Calculated properties

r2SCAN on r2SCAN+rVV10 geometries gives intact adsorbed Me2NNH2 on clean Cu(111) surface (coverage 1.14 per nm²) a work function with the adsorbate of 3.17 eV.

r2SCAN on r2SCAN+rVV10 geometries gives intact adsorbed HI on clean (110) surface of RuAl (coverage 1.00 per nm²) (remark: at best metastable, as a reacted form is lower) a work function with the adsorbate of 4.19 eV.

r2SCAN on r2SCAN+rVV10 geometries predicts that reacted Mo(NMe2)4 (turned into C8H27MoN4 (with H3 from the slab, on O)) on (111) face of TiN with a full O adlayer, one-third H-capped, occupying the positions of the missing next N layer (coverage 1.08 per nm²) (remark: an idealized termination; other products may be lower) has a work function with the adsorbate of 2.34 eV.

r2SCAN on r2SCAN+rVV10 geometries gives intact adsorbed SnCl4 on clean (010) face of orthorhombic NiSi (Pnma, shortest axis b) (coverage 0.89 per nm²) (remark: the thin slab distorts; the surface is metastable, as it has a lower form; partly dissociated, with a bond stretched by over 18%; at best metastable, as a reacted form is lower) a work function with the adsorbate of 5.19 eV.